Calculations on PbGeZr2O6 (space group P4/mmm) with GGA-PBE (remark: doubtful) yield an electron band mass of 0.28 m_e.
With GGA-PBEsol, we obtain for Zn₂MgTe₃ (space group P3m1, No. 156) an electron band mass of 0.11 m_e.
Calculations on MgZr2O5 (space group Cmcm) with GGA-PBE yield an electron band mass of 1.53 m_e.
Calculations on A-type La₂O₃ with GGA-PBE (remark: doubtful) yield an electron band mass of 1.51 m_e.